Task: estimate the DFT (PBEsol) result for chalcopyrite copper indium diselenide (space group I-42d).
Answer: lattice parameter a 5.758 angstrom, cell parameter along the c axis 11.59 angstrom, D_calc 5.814 g/cm3, mean nearest-neighbour (NN) spacing 2.447 angstrom and shortest interatomic distance 2.391 angstrom
As measured, CuInSe2 (I-42d) has a = 5.785, c = 11.57 Å (chalcopyrite, 298 K) and a density of 5.77 g/cm³ (chalcopyrite).

Q: What does DFT (PBEsol) give for chalcopyrite-type zinc tin antimonide?
A: The lattice parameter a is 6.277 angstrom and the cell parameter along the c axis is 12.62 angstrom.
Experimentally, it has a = 6.273, c = 12.546 Å (chalcopyrite, 298 K).

Q: What does DFT (PBE) give for Sc_Ti in B27 titanium monosilicide (25% Sc doping)?
A: The lattice parameter a is 6.751 angstrom, the length of lattice vector b is 3.643 angstrom, the cell parameter along the c axis is 5.095 angstrom, the mean dopant-site bond length (CN = 7) is 2.715 angstrom and the relative variation of the volume per atom is 5.030 %.

Q: What does rev-vdW-DF2 give for MnNiCl2I2 (space group Cm)?
A: The lattice parameter a is 12.59 angstrom, the length of lattice vector b is 3.804 angstrom, the cell parameter along the c axis is 6.552 angstrom, the D_calc is 4.716 g/cm3, the mean nearest-neighbour (NN) spacing is 2.560 angstrom and the β (conventional cell) is 100.4 deg.

Task: estimate the DFT (PBE) result for L10 MnGa.
Answer: lattice parameter a 2.718 angstrom, cell parameter along the c axis 3.649 angstrom, D_calc 7.677 g/cm3, mean nearest-neighbour (NN) spacing 2.650 angstrom and shortest interatomic distance 2.650 angstrom

Task: estimate the PBE+D3(BJ) result for Sb_Te in ordered GaTe0.25Se0.5S0.25 (space group P3m1) (substituted fraction x = 1/4).
Answer: lattice parameter a 3.787 angstrom, cell parameter along the c axis 16.05 angstrom, mean dopant-site bond length (CN = 3) 2.651 angstrom and relative variation of the volume per atom -0.764 %

Q: What does DFT (r2SCAN) give for magnesium titanate (space group C2/m)?
A: The lattice parameter a is 11.17 angstrom, the length of lattice vector b is 2.948 angstrom and the cell parameter along the c axis is 6.554 angstrom.

Q: What does DFT (PBE) give for a 2D slab of lead bromide?
A: The lattice parameter a is 4.482 angstrom, the mean nearest-neighbour (NN) spacing is 3.078 angstrom, the thickness between the outermost atoms is 3.334 angstrom and the average distance from Br to its 3 nearest neighbors is 3.078 angstrom.

Q: What does DFT (PBEsol) give for Zn2Sn3O8 (space group P63mc)?
A: The lattice parameter a is 6.268 angstrom and the cell parameter along the c axis is 9.302 angstrom.

Task: estimate the DFT (PBEsol) result for SiGe (space group Pmma) (under +3% of biaxial strain in the (010) plane ({110} on the underlying cubic axes)).
Answer: lattice parameter a 4.044 angstrom, length of lattice vector b 3.882 angstrom and cell parameter along the c axis 5.720 angstrom

Q: What does DFT (PBE) give for Li2BiNbO6 (space group R-3)?
A: The lattice parameter a is 5.266 angstrom, the cell parameter along the c axis is 14.45 angstrom, the D_calc is 5.909 g/cm3, the mean nearest-neighbour (NN) spacing is 1.987 angstrom and the shortest interatomic distance is 1.968 angstrom.

Q: What does DFT (PBEsol) give for Zn substituting for Co in CoTe2 (space group Pnnm) (1 in 8)?
A: The lattice parameter a is 5.297 angstrom, the length of lattice vector b is 6.274 angstrom, the cell parameter along the c axis is 3.894 angstrom, the mean dopant-site bond length (CN = 6) is 2.711 angstrom and the relative variation of the volume per atom is 2.892 %.